We ran DFT (PBEsol) on ZnSiN2 (R3m) and found that its me* is 0.22 mₑ.
When CsRbTlInO4 (P2/m) is calculated with WC, the me* is 0.27 mₑ.
When Zn7S4Te3 (R3m) is calculated with HSE06 hybrid DFT, the me* is 0.18 mₑ.
When Rb3KCu4O4 (Imm2) is calculated with r2SCAN+D4, the me* is 1.04 mₑ.